DFT results

non-polar orthorhombic (Pbcn) Hf0.5Zr0.5O2 with In on 12.5% of the cation sites and Nb on 12.5% of the cation sites (stress-free, one quasi-random Hf12Zr12In4Nb4O64 cell) was studied in r²SCAN+rVV10, where its average Bader charge per In atom equals 2.03 e, its average Bader charge per Hf atom equals 2.73 e, its average Bader charge per Zr atom equals 2.70 e, its average Bader charge per Nb atom equals 2.90 e and its average Bader charge per O atom equals -1.33 e.

Within r²SCAN, amorphous oxide of indium, gallium and zinc, metal atomic ratio 1:4:1 (remark: a learned potential made the glass) is found to have a mean net Bader charge of In of 1.97 e, a mean net Bader charge of Ga of 1.96 e, a mean net Bader charge of Zn of 1.33 e and a mean net Bader charge of O of -1.31 e.

amorphous In2O3 was studied in r²SCAN (remark: a learned potential made the glass), where its mean net Bader charge of In equals 1.93 e and its mean net Bader charge of O equals -1.29 e.

monoclinic (P21/c) ZrO2 with In on 6.25% of the cation sites and compensating vacancies on 1.56% of the O sites (clamped to the polar phase's (001) plane at +2% biaxial strain, in its own lowest orientation, one quasi-random Zr30In2O63 cell) was studied in r²SCAN+rVV10, where its average Bader charge per In atom equals 2.00 e, its average Bader charge per Zr atom equals 2.68 e and its average Bader charge per O atom equals -1.34 e.

In/Nb co-substituted HfO2 (monoclinic, P21/c) with cation fractions of 6.25% and 6.25%, respectively (fully relaxed Hf28In2Nb2O64 supercell, one special quasi-random structure) was studied in r²SCAN+rVV10, where its average Bader charge per In atom equals 2.04 e, its average Bader charge per Hf atom equals 2.72 e, its average Bader charge per Nb atom equals 2.88 e and its average Bader charge per O atom equals -1.34 e.

amorphous In-Ge-O (In:Ge = 5:1) was studied in r²SCAN (remark: a learned potential made the glass; not checked against measurements), where its mean net Bader charge of In equals 1.95 e, its mean net Bader charge of Ge equals 2.46 e and its mean net Bader charge of O equals -1.29 e.

polar orthorhombic (Pca21) HfO2 with In on 6.25% of the cation sites and Ta on 6.25% of the cation sites (stress-free, one quasi-random Hf28In2Ta2O64 cell) was studied in r²SCAN+rVV10, where its average Bader charge per In atom equals 2.03 e, its average Bader charge per Hf atom equals 2.73 e, its average Bader charge per Ta atom equals 3.04 e and its average Bader charge per O atom equals -1.35 e.